First-principles data

Mo at the Σ5 (210)[001] symmetric tilt grain boundary in fcc Ir, substituting for Ir, 1.21 solute atoms per nm²; r²SCAN; nearest-neighbor Mo-Ir distance (shortest) 2.59 angstrom; molybdenum solute charge by Bader partitioning 1.23 e; increase in normal expansion over the pure, solute-free grain boundary 0.00 angstrom